{"formula": "(110)-oriented tetragonal Fe4Co3PtNi2 surface", "sg": "#99", "case": "8.0 Å thick layer", "xc": "PBEsol", "work function [eV]": 5.03}
{"formula": "(10-10)-oriented hexagonal LaPd2Ga surface", "sg": "#194", "case": "11.4 Å thick layer", "xc": "r2SCAN+SOC", "work function [eV]": 3.33}
{"formula": "TaPd2", "sg": "Immm", "case": "(010) surface, 3.8 Å film", "xc": "r2SCAN", "work function [eV]": 5.06}
{"formula": "MgPd6Ag5", "sg": "Cmmm", "case": "(010) surface, 6.0 Å film", "xc": "r2SCAN", "work function [eV]": 4.77}
{"formula": "SrCo4Ge6", "case": "(001)-cut slab, slab thickness of about 8 Å, indexed in the ordered cell, Ge atoms nearest the surface replaced with Pb", "xc": "vdW-DF-cx", "work function [eV]": 4.35}
{"formula": "LaY3In2", "case": "(110)-cut slab, approximately 9 Å in thickness, {10-10}-oriented in the parent hexagonal frame, gallium in place of the outermost indium", "xc": "HSE06", "work function [eV]": 3.53}
{"formula": "MgRhIn2", "sg": "Cmcm", "case": "(001) surface, 4.2 Å film", "xc": "PBEsol", "work function [eV]": 3.80}
{"formula": "(101)-oriented tetragonal Sc5IrNi4 surface", "sg": "#123", "case": "9.2 Å thick layer", "xc": "vdW-DF3-opt2", "work function [eV]": 3.89}
{"formula": "(110)-oriented tetragonal Ti2W surface", "sg": "#139", "case": "11.3 Å thick layer", "xc": "v2-sregTM", "work function [eV]": 4.69}
{"formula": "(11-20)-oriented trigonal Zr3TiAs4 surface", "sg": "#156", "case": "7.5 Å thick layer", "xc": "LDA", "work function [eV]": 4.36}
{"formula": "(11-20)-oriented hexagonal Zr2NiP2 surface", "sg": "#194", "case": "7.5 Å thick layer", "xc": "N12", "work function [eV]": 3.60}
{"formula": "LaTaGe", "sg": "P4/nmm", "case": "(100) surface, 4.0 Å film", "xc": "optB88-vdW", "work function [eV]": 2.58}
{"formula": "(010)-oriented orthorhombic Pd3Sb2 surface", "sg": "#72", "case": "5.4 Å thick layer", "xc": "HSE06", "work function [eV]": 4.27}
{"formula": "(110)-oriented orthorhombic Ag2Cu7 surface", "sg": "#71", "case": "8.4 Å thick layer", "xc": "r2SCAN+D4", "work function [eV]": 4.65}
{"formula": "(10-10)-oriented hexagonal Sc2ZrAl6 surface", "sg": "#191", "case": "13.3 Å thick layer", "xc": "SG4", "work function [eV]": 4.23}
{"formula": "(100)-oriented tetragonal YSc2Sb3 surface", "sg": "#139", "case": "6.3 Å thick layer", "xc": "HSE06", "work function [eV]": 4.11}